Formula  Case  Functional  Remark  Result
low-density amorphous InGaZnO4 (4.75 g/cm³)  Zn atom (neighbours O at 1.82, 1.89 and 2.06 Å; nearest metal Ga at 2.97 Å; 1.95 Å from the defect) at an O vacancy (charge +2; the missing O was bonded to 1 In, 1 Ga and 2 Zn; nearest metals Zn at 2.0 Å, Ga at 2.1 Å, Zn at 2.1 Å, In at 2.9 Å and Zn at 3.1 Å)  r²SCAN ΔSCF  not checked against measurements; a learned potential made the glass; without the cell's charged background, about 0.2 eV higher per unit of positive charge  Zn 2p XPS binding energy shift vs. the mean over Zn atoms in the defect-free film 1.29 eV
a-HfO2/a-InGaZnO4 stack  Zn atom (bonded to 5 O at 1.96 to 2.27 Å; 2.7 Å from the defect's centre; 0.3 Å into the amorphous InGaZnO4 from the interface) at an O vacancy with added H (charge +3; 0.2 Å into the amorphous InGaZnO4 from the interface) in a stack  r²SCAN ΔSCF on HSE06 geometries  atoms' shifts narrowly missed their lab check; one small model of the interface; includes a wider rearrangement of the stack; atoms move off their sites; the passivant doesn't stay bonded at the defect  Zn 2p chemical shift from the average binding energy in the bulk-like region of the amorphous InGaZnO4 in the absence of the defect -0.21 eV
amorphous In-Ga-Zn-O (In:Ga:Zn = 5:1:3)  Zn atom (with a share of the trapped electrons; neighbours O at 1.97, 2.02 and 2.04 Å; nearest metal Zn at 2.51 Å; 1.67 Å from the defect) at an O vacancy (charge 0; the missing O was bonded to 2 In and 2 Zn; nearest metals Zn at 1.7 Å, Zn at 1.8 Å, In at 2.4 Å, In at 2.7 Å and Zn at 2.7 Å)  LAK ΔSCF on r²SCAN geometries  not checked against measurements; a learned potential made the glass  Zn 2p XPS binding energy shift vs. the mean over Zn atoms in the defect-free film 0.03 eV
O1 Zn1  S_O-Li_Zn complex, charge -1, atom: Zn with 3 O at 1.97 to 1.98 Å and 1 S at 2.23 Å, 2.2 Å from the defect  PBEsol ΔSCF on r²SCAN geometries  such values missed their lab check, which had only other elements  Zn 2p core-level shift relative to the perfect crystal -0.32 eV
amorphous In-Zn oxide (In:Zn = 1:1)  Zn atom (neighbours O at 1.96, 1.97 and 2.01 Å; H at 1.75 Å; nearest metal Zn at 2.74 Å; 1.75 Å from the defect) at an O vacancy holding one H (charge +1; as H on metal; the missing O was bonded to 1 In and 3 Zn; nearest metals Zn at 1.9 Å, Zn at 2.0 Å, Zn at 2.2 Å, In at 2.4 Å and Zn at 3.0 Å)  LAK ΔSCF on r²SCAN geometries  not checked against measurements; a learned potential made the glass; without the cell's charged background, about 0.2 eV higher per unit of positive charge  Zn 2p XPS binding energy shift vs. the mean over Zn atoms in the defect-free film 0.43 eV
amorphous In-Ga-Zn-O (In:Ga:Zn = 1:3:6)  Zn atom (with a share of the trapped electrons; neighbours O at 2.02, 2.03 and 2.22 Å; nearest metal Zn at 2.36 Å; 3.41 Å from the defect) at interstitial H (charge -1; as a hydroxyl; nearest metals Zn at 2.5 Å, Zn at 2.5 Å, Zn at 2.6 Å, Zn at 2.8 Å and Zn at 3.0 Å)  r²SCAN ΔSCF  not checked against measurements; a learned potential made the glass; it may ionize in a larger cell; metals trap two of the electrons, and in HSE06 such forms are almost never as stable as charge +1; without the cell's charged background, about 0.2 eV higher per unit of positive charge  Zn 2p XPS binding energy shift vs. the mean over Zn atoms in the defect-free film -0.68 eV
amorphous ternary oxide containing indium and zinc in a mole ratio of 1 to 3  Zn atom (neighbours O at 2.00, 2.02, 2.12 and 2.39 Å; H at 1.62 Å; nearest metal Zn at 2.81 Å; 1.62 Å from the defect) at an O vacancy holding two H (charge 0; as two H on metals; the missing O was bonded to 1 In and 3 Zn; nearest metals Zn at 2.1 Å, Zn at 2.1 Å, Zn at 2.3 Å, In at 2.3 Å and Zn at 3.2 Å)  r²SCAN ΔSCF  not checked against measurements; a learned potential made the glass  Zn 2p XPS binding energy shift vs. the mean over Zn atoms in the defect-free film 0.33 eV
amorphous In-Zn oxide (In:Zn = 1:5)  metal atom (of those within 4 Å) whose 1s level changes most at an O vacancy (charge +2)  LAK ΔSCF on r²SCAN geometries  not checked against measurements; a learned potential made the glass; without the cell's charged background, about 0.2 eV higher per unit of positive charge; some sites include a lasting rearrangement of the glass  mean Zn 2p core-level binding-energy shift over 7 Zn sites (relative to the Zn mean in the defect-free film) 0.53 eV; minimum Zn 2p core-level binding-energy shift over 7 Zn sites (relative to the Zn mean in the defect-free film) -0.08 eV; Zn 2p binding energy minus its mean over Zn atoms in the defect-free film, highest of 7 sites where the atom in question is Zn 0.89 eV